Simulation summary

| Compound | Case | Theory | Remark | Work function [eV] |
|---|---|---|---|---|
| Hf₃TaS₆Se₂ | atomically thin sheet | PBE+rVV10L | - | 5.20 |
| VSSe | atomically thin sheet | rSCAN | doubtful | 5.37 |
| TaSe₂ | atomically thin sheet | PBE | - | 5.39 |
| SnIn2Te4 | sheet | PBE | - | 5.00 |
| TiSnPTe₂ | atomically thin sheet | rev-vdW-DF2 | - | 4.30 |
| ordered W₀.₅Mo₀.₅Te₂ | atomically thin sheet, isotropic in-plane strain of -1% | PBE | - | 4.33 |
| NbWS2Se2 | sheet, +0.8% biaxial strain in its plane | revPBE | doubtful | 5.35 |
| PdTaNbS₆ | atomically thin sheet | PBEsol | - | 5.70 |
| MoReSe₃S | atomically thin sheet, ε = +2.4% along the shortest lattice translation, zero transverse strain | PBEsol | - | 4.23 |
| PbTiSe₃ | atomically thin sheet | LDA | doubtful | 5.73 |
| Re₃Se₅Te | atomically thin sheet | PBEsol | doubtful | 3.90 |
| Zr2WSnSe8 | sheet | LDA | - | 5.43 |
| FeGa2S4 | sheet | PBEsol | not the ground state | 4.26 |
| ZnIn₂S₄ | atomically thin sheet, uniaxial strain of -3% parallel to the shortest primitive vector | PBE | doubtful | 6.72 |
| WTe₂ | atomically thin sheet, uniaxial ΔL/L_0 = +3% along the in-plane direction orthogonal to a shortest lattice vector | optB86b-vdW | - | 4.48 |
| TaMoSe₄ | atomically thin sheet, uniaxial ΔL/L_0 = -1% along the in-plane direction orthogonal to a shortest lattice vector | PBEsol | - | 5.45 |
| Mn₂VSbTe₅ | atomically thin sheet | PBEsol | doubtful | 4.97 |
| NbS₂ | atomically thin sheet | PBEsol | - | 5.41 |
| TiSe₂ | atomically thin sheet, isotropic in-plane strain of +1.5% | PBEsol | - | 5.39 |
| WZrS3Se | sheet, on the lattice of WMoS3Se | PBE | doubtful | 5.60 |
| ZnAl₂O₄ | atomically thin sheet | WC | doubtful | 2.48 |
| SnSTe | atomically thin sheet | r2SCAN | - | 5.32 |
| C | atomically thin sheet | TPSS | doubtful | 4.14 |
| ZnGeSe₃ | atomically thin sheet | r2SCAN | doubtful | 6.36 |